crystal; space group; method; computed energy gap [eV]
BaSrZrO4; Pnma; HSE06; 4.78